Computed values

When Ag2HfI6 (space group R-3) is calculated with rVV10, the theoretical Eg^dir is 1.428 eV.

When BaGeAs2O8 (space group C2/m) ((001) plane strained biaxially by -0.5%) is calculated with SevenNet-l3i5+D3(BJ) (machine-learned potential), the E_strain is 0.368 meV/atom and the average of the two in-plane principal stresses (tension taken as positive) is -0.837 GPa.